Calculated properties

Formula	Symmetry	expt.	Theory	Remark	Result
Pnnm NiSb2(010) on P63/mmc K3Sb(0001)	-	-	r²SCAN+rVV10	this method failed a lab check: work of separation	work of separation per unit area 0.858 J m-2
film of Cu on GaSb(001)	-	Cu on GaSb: Schottky barrier for electrons 0.47 eV (300 K, n-type, highest reported value)	r²SCAN with HSE06 band edges	this method failed a lab check: a barrier's change between two contacts on one III–V crystal; this method failed a lab check: a barrier's change between two nitrides or other such compounds on Si or Ge	electron Schottky barrier 0.373 eV; hole Schottky barrier 0.165 eV
F-43m AlP(110) on Pna21 CdP2(100)	-	-	r²SCAN+rVV10 with HSE06 band edges	-	valence band offset of AlP with respect to CdP₂ -0.398 eV; conduction band offset of AlP with respect to CdP₂ -0.250 eV
NaCl(100) deposited on Xe(100)	-	-	r²SCAN+rVV10	-	work of separation per unit area 0.111 J m-2; shortest nearest-neighbor distance across the interface 3.66 angstrom; interface dipole Δ 0.128 eV
AlPO₄(0001)/SnO₂(101) stack	-	-	r²SCAN+rVV10 with HSE06 band edges	-	valence band offset of AlPO₄ with respect to SnO₂ -0.825 eV; conduction band offset of AlPO₄ with respect to SnO₂ 4.16 eV
SrF₂(111) deposited on Zn₃P₂(101), fit 2	-	-	r²SCAN+rVV10	-	work of separation per unit area 0.712 J m-2; shortest nearest-neighbor distance across the interface 2.08 angstrom; interface dipole Δ -1.16 eV
P63/mmc MoSe2(0001) on Pbam Ca2SnO4(010)	-	-	r²SCAN+rVV10	-	work of separation per unit area 0.540 J m-2; shortest nearest-neighbor distance across the interface 3.21 angstrom; interface dipole Δ 0.761 eV
F-43m GaN(110) on F-43m SiC(110)	-	-	r²SCAN+rVV10	-	work of separation per unit area 6.00 J m-2; shortest nearest-neighbor distance across the interface 1.79 angstrom; interface dipole Δ -0.968 eV
CuAl₂SiBS₇	P3₁, no. 144	-	r²SCAN	-	mean atomic volume 21.0 A^3/atom
P63/mmc Mg(10-11) on Pm-3m CsBr(110)	-	-	r²SCAN+rVV10	this method failed a lab check: work of separation	work of separation per unit area 0.234 J m-2
hexagonal BN(0001) deposited on InP(110)	-	-	r²SCAN+rVV10	-	work of separation per unit area 0.256 J m-2; shortest nearest-neighbor distance across the interface 3.35 angstrom; interface dipole Δ -0.301 eV
t-ZrO₂(001) deposited on cubic GeTe(100)	-	-	r²SCAN+rVV10	-	work of separation per unit area 0.518 J m-2; shortest nearest-neighbor distance across the interface 1.91 angstrom; interface dipole Δ -0.398 eV
KMgF₃(100) deposited on tetragonal GeO₂(100)	-	-	r²SCAN+rVV10	-	work of separation per unit area 0.305 J m-2; shortest nearest-neighbor distance across the interface 2.37 angstrom; interface dipole Δ 0.0572 eV
Nb₃Pt(110) deposited on Mg₃Nb₆O₁₁(112̄0)	-	-	r²SCAN+rVV10	this method failed a lab check: work of separation	work of separation per unit area 3.22 J m-2
Cd2GeON2	Cc	-	HSE	-	calculated E_g^dir 1.60 eV; calculated energy gap including spin-orbit interaction 1.44 eV
MoSSe/MoₓW₁₋ₓSe₂ (x = 0.25) vdW heterojunction	-	-	HSE06 with r²SCAN's spin-orbit shift	-	calculated energy gap of Mo₀.₂₅W₀.₇₅Se₂ 1.74 eV; calculated energy gap of MoSSe 1.94 eV
tetragonal tungsten trioxide (001) surface	P4/nmm, no. 129	WO3 (P21/c): electron affinity 6.4 eV	DD-RSH-CAM, as a correction to r²SCAN	the crystal distorts in a learned potential	E_vac − E_VBM (DD-RSH-CAM) 9.27 eV; E_vac − E_CBM (DD-RSH-CAM) 6.77 eV
Sr-terminated SrZrO₃(101) (orthorhombic perovskite type) with an Au(001) overlayer	-	-	r²SCAN+rVV10 with HSE06 band edges	-	electron Schottky barrier 2.59 eV
ZnO(0001)B/hexagonal MoS₂(0001) stack, fit 2	-	-	r²SCAN+rVV10 with HSE06 band edges	-	valence band offset of ZnO with respect to MoS₂ 0.138 eV; conduction band offset of ZnO with respect to MoS₂ 1.21 eV
Ti(0001) on top of Ba₂TiO₄(101̄)	-	-	r²SCAN+rVV10 with HSE06 band edges	this method failed a lab check: a barrier's change between two metals on one substrate	electron Schottky barrier 1.38 eV; hole Schottky barrier 4.39 eV
TiRh₃IrAl intermetallic	P4/mmm, no. 123	-	r²SCAN	-	bulk elastic modulus 251 GPa
C2/m Ta2Te3(20-1) on Fm-3m KBr(100)	-	-	r²SCAN+rVV10	-	shortest nearest-neighbor distance across the interface 3.62 angstrom; interface dipole Δ 0.301 eV
Te₄O₉(0001)/hexagonal MoS₂(0001) stack	-	-	r²SCAN+rVV10 with HSE06 band edges	-	valence band offset of Te₄O₉ with respect to MoS₂ -1.76 eV; conduction band offset of Te₄O₉ with respect to MoS₂ 0.410 eV
a-Al₀.₆Si₀.₄O₁.₇/GaN gate stack	-	-	r²SCAN with hybrid band edges	a learned potential made the glass; this method failed a lab check: barrier for electrons	electron tunneling barrier 3.38 eV